Simulation summary

Ag2Au6Sb (#65)
functional: r²SCAN
orbital-resolved DOS at EF for Ag 4d (eV⁻¹ per Ag atom): 0.044
orbital-resolved DOS at EF for Au 5d (eV⁻¹ per Au atom): 0.087
orbital-resolved DOS at EF for Sb 5s (eV⁻¹ per Sb atom): 0.047
orbital-resolved DOS at EF for Sb 5p (eV⁻¹ per Sb atom): 0.61

CuFeCrSe4 (#91)
functional: r²SCAN
orbital-resolved DOS at EF for Cu 3d (eV⁻¹ per Cu atom): 0.13
orbital-resolved DOS at EF for Fe 3d (eV⁻¹ per Fe atom): 0.40
orbital-resolved DOS at EF for Cr 3d (eV⁻¹ per Cr atom): 0.083
orbital-resolved DOS at EF for Se 4p (eV⁻¹ per Se atom): 0.20

Sc4Ni2RuGa (#166)
functional: r²SCAN
orbital-resolved DOS at EF for Sc 3d (eV⁻¹ per Sc atom): 0.36
orbital-resolved DOS at EF for Ni 3d (eV⁻¹ per Ni atom): 0.58
orbital-resolved DOS at EF for Ru 4d (eV⁻¹ per Ru atom): 0.33
orbital-resolved DOS at EF for Ga 4s (eV⁻¹ per Ga atom): 0.043
orbital-resolved DOS at EF for Ga 4p (eV⁻¹ per Ga atom): 0.40

Ti4SnC2Sb (#187)
functional: r²SCAN
orbital-resolved DOS at EF for Ti 3d (eV⁻¹ per Ti atom): 0.80
orbital-resolved DOS at EF for Sn 5s (eV⁻¹ per Sn atom): 0.030
orbital-resolved DOS at EF for Sn 5p (eV⁻¹ per Sn atom): 0.22
orbital-resolved DOS at EF for C 2p (eV⁻¹ per C atom): 0.058
orbital-resolved DOS at EF for Sb 5s (eV⁻¹ per Sb atom): 0.023
orbital-resolved DOS at EF for Sb 5p (eV⁻¹ per Sb atom): 0.41

ScNiRh2 (#123)
functional: r²SCAN
orbital-resolved DOS at EF for Sc 3d (eV⁻¹ per Sc atom): 0.43
orbital-resolved DOS at EF for Ni 3d (eV⁻¹ per Ni atom): 0.94
orbital-resolved DOS at EF for Rh 4d (eV⁻¹ per Rh atom): 0.96

Cu8O7 (I-4m2)
functional: r²SCAN+U
orbital-resolved DOS at EF for Cu 3d (eV⁻¹ per Cu atom): 0.13
orbital-resolved DOS at EF for O 2p (eV⁻¹ per O atom): 0.098

Ag2Zn6Ga3 (P-1)
functional: r²SCAN
orbital-resolved DOS at EF for Ag 4d (eV⁻¹ per Ag atom): 0.050
orbital-resolved DOS at EF for Zn 3d (eV⁻¹ per Zn atom): 0.008
orbital-resolved DOS at EF for Ga 4s (eV⁻¹ per Ga atom): 0.081
orbital-resolved DOS at EF for Ga 4p (eV⁻¹ per Ga atom): 0.33

Ag3Cl8 (#12)
functional: r²SCAN+rVV10
orbital-resolved DOS at EF for Ag 4d (eV⁻¹ per Ag atom): 0.13
orbital-resolved DOS at EF for Cl 3p (eV⁻¹ per Cl atom): 0.098

Pd14SbAs (#38)
functional: r²SCAN
orbital-resolved DOS at EF for Pd 4d (eV⁻¹ per Pd atom): 0.79
orbital-resolved DOS at EF for Sb 5s (eV⁻¹ per Sb atom): 0.11
orbital-resolved DOS at EF for Sb 5p (eV⁻¹ per Sb atom): 0.33
orbital-resolved DOS at EF for As 4s (eV⁻¹ per As atom): 0.15
orbital-resolved DOS at EF for As 4p (eV⁻¹ per As atom): 0.36

PdAs4 (#14)
functional: r²SCAN
orbital-resolved DOS at EF for Pd 4d (eV⁻¹ per Pd atom): 0.41
orbital-resolved DOS at EF for As 4s (eV⁻¹ per As atom): 0.067
orbital-resolved DOS at EF for As 4p (eV⁻¹ per As atom): 0.26

Ca3Rh2Ge2 (Pbcm)
functional: r²SCAN
orbital-resolved DOS at EF for Ca 3d (eV⁻¹ per Ca atom): 0.16
orbital-resolved DOS at EF for Rh 4d (eV⁻¹ per Rh atom): 0.39
orbital-resolved DOS at EF for Ge 4s (eV⁻¹ per Ge atom): 0.014
orbital-resolved DOS at EF for Ge 4p (eV⁻¹ per Ge atom): 0.45

TaMnGe (#62)
functional: r²SCAN
orbital-resolved DOS at EF for Ta 5d (eV⁻¹ per Ta atom): 0.41
orbital-resolved DOS at EF for Mn 3d (eV⁻¹ per Mn atom): 0.48
orbital-resolved DOS at EF for Ge 4s (eV⁻¹ per Ge atom): 0.005
orbital-resolved DOS at EF for Ge 4p (eV⁻¹ per Ge atom): 0.060

Ca2TaIr4Ge3 (#115)
functional: r²SCAN
orbital-resolved DOS at EF for Ca 3d (eV⁻¹ per Ca atom): 0.42
orbital-resolved DOS at EF for Ta 5d (eV⁻¹ per Ta atom): 1.06
orbital-resolved DOS at EF for Ir 5d (eV⁻¹ per Ir atom): 0.51
orbital-resolved DOS at EF for Ge 4s (eV⁻¹ per Ge atom): 0.045
orbital-resolved DOS at EF for Ge 4p (eV⁻¹ per Ge atom): 0.39

Sr2AgAu4Sb3 (P-4m2)
functional: r²SCAN+rVV10
orbital-resolved DOS at EF for Sr 4d (eV⁻¹ per Sr atom): 0.40
orbital-resolved DOS at EF for Ag 4d (eV⁻¹ per Ag atom): 0.033
orbital-resolved DOS at EF for Au 5d (eV⁻¹ per Au atom): 0.084
orbital-resolved DOS at EF for Sb 5s (eV⁻¹ per Sb atom): 0.021
orbital-resolved DOS at EF for Sb 5p (eV⁻¹ per Sb atom): 0.34

Mn4CrTe8 (#12)
functional: r²SCAN+rVV10
orbital-resolved DOS at EF for Mn 3d (eV⁻¹ per Mn atom): 0.16
orbital-resolved DOS at EF for Cr 3d (eV⁻¹ per Cr atom): 0.29
orbital-resolved DOS at EF for Te 5s (eV⁻¹ per Te atom): 0.011
orbital-resolved DOS at EF for Te 5p (eV⁻¹ per Te atom): 0.40

Y3AuZn2 (#123)
functional: r²SCAN
orbital-resolved DOS at EF for Y 4d (eV⁻¹ per Y atom): 0.98
orbital-resolved DOS at EF for Au 5d (eV⁻¹ per Au atom): 0.063
orbital-resolved DOS at EF for Zn 3d (eV⁻¹ per Zn atom): 0.017